First-principles data

We ran r2SCAN+rVV10 on a free-standing (111) slab of monoclinic (P21/c) Hf<sub>0.5</sub>Zr<sub>0.5</sub>O<sub>2</sub> with 5 cation layers (Hf and Zr in alternate planes, with 4 × (O replaced by NH) on each face per 49 Å² cell) (remark: not checked against measurements; sensitive to the arrangement of H) and found that its mean metal–ligand bond distance ⟨d⟩ in metal layer 1 numbered from the termination with the higher vacuum level is 2.142 angstrom, its mean metal–ligand bond distance ⟨d⟩ in metal layer 2 numbered from the termination with the higher vacuum level is 2.136 angstrom, its mean metal–ligand bond distance ⟨d⟩ in metal layer 3 numbered from the termination with the higher vacuum level is 2.133 angstrom, its mean metal–ligand bond distance ⟨d⟩ in metal layer 4 numbered from the termination with the higher vacuum level is 2.135 angstrom and its mean metal–ligand bond distance ⟨d⟩ in metal layer 5 numbered from the termination with the higher vacuum level is 2.144 angstrom.
When a free-standing ZrO<sub>2</sub> slab (parent phase: polar orthorhombic Pca21, orientation: (100), cation layers: 2) (polar axis c, with 2 H2O taken up on each face per 26 Å² cell) is calculated with r2SCAN+rVV10 (remark: not checked against measurements), the average bond length d<sub>avg</sub> in cation layer 1 from the surface (mean of both sides of the slab) is 2.140 angstrom.
When a free-standing (101) film of 8 cation layers cut from polar orthorhombic (Pca21) HfO2 (polar axis c, with 1 × (O²⁻ added on the positive face and O²⁻ taken off on the negative face) per 36 Å² cell) is calculated with r2SCAN+rVV10 (remark: not checked against measurements), the average bond distance in metal layer 1 counting from the positively polarised surface is 2.008 angstrom, the average bond distance in metal layer 2 counting from the positively polarised surface is 2.126 angstrom, the average bond distance in metal layer 3 counting from the positively polarised surface is 2.166 angstrom, the average bond distance in metal layer 4 counting from the positively polarised surface is 2.167 angstrom, the average bond distance in metal layer 5 counting from the positively polarised surface is 2.143 angstrom and the average bond distance in metal layer 6 counting from the positively polarised surface is 2.128 angstrom.
When a free-standing (101) film of 4 cation layers cut from anatase (I41/amd) TiO2 (2×1 cell, with 2 H2O taken up on each face per 39 Å² cell) is calculated with r2SCAN+rVV10 (remark: not checked against measurements), the average bond length d<sub>avg</sub> in cation layer 1 from the surface (mean of both sides of the slab) is 1.939 angstrom and the average bond length d<sub>avg</sub> in cation layer 2 from the surface (mean of both sides of the slab) is 1.944 angstrom.